Simulation summary

Formula, Space group, Method, Result, lab value
RePd7, Fm-3m, r2SCAN, cell volume per atom 14.8 Å3/atom, -
HgAg2Pd3Te2, "Pmma, orthorhombic", r²SCAN+rVV10, ΔHf -0.23 eV/atom, -
Hg6I5Cl, P3m1, r²SCAN+rVV10, cell volume per atom 35.4 Å3/atom, -
tin(II) bromide iodide, "Pnma, orthorhombic", HSE06, calculated energy gap 2.86 eV, -
CdNaAs, "Pnma, orthorhombic", HSE06, calculated lowest direct bandgap 0.23 eV, -
cobalt(III) oxide hydroxide, "C2/m, monoclinic", r2SCAN, crystal density 5.03 g cm⁻³; energy relative to competing phases -22 meV/atom; E_coh 4.43 eV/atom, "CoO(OH) (heterogenite, R-3m): density 4.931 g/cm³ (calculated from X-ray cell)"
Ga2InY2, "P4/mbm, tetragonal", r2SCAN, cell volume per atom 22.9 Å3/atom, -
Be17Sc2, "R-3m, rhombohedral", PBE, ΔHf -0.18 eV/atom, -